Calculated properties

- RbBO2 in R-3c: MACE-MPA-0 (a learned potential that was trained on PBE), at its own relaxed structure and not DFT's formation energy from the elements -2.24 eV per atom; vs measured: formation enthalpy = -971 kJ/mol (298 K)
- Eu2O2(SO4) in C2/c: r2SCAN0 computed VBM–CBM gap 4.42 eV